{"compound": "ScNbMoGa", "space_group": "#99", "system": "+1% biaxial strain in the (110) plane", "method": "HSE06 hybrid DFT", "computed electronic band gap [eV]": 0.0}
{"compound": "TaNiAl", "space_group": "#74", "method": "r2SCAN meta-GGA", "cell volume per atom [Å3/atom]": 14}
{"compound": "WPt2Ni", "space_group": "#47", "method": "HSE06 hybrid DFT", "polycrystalline transverse sound velocity [km s⁻¹]": 2.716, "Debye temperature ΘD from the average sound velocity [K]": 374.6}
{"compound": "ZnPbAs2", "space_group": "#160", "method": "r2SCAN meta-GGA", "density [g/cm3]": 6.598, "average nearest-neighbor distance [Å]": 2.545, "length of lattice vector a [Å]": 4.216, "unit-cell parameter c [Å]": 20.72, "⟨dNN⟩ (Pb site, 4-fold coordination) [Å]": 2.724}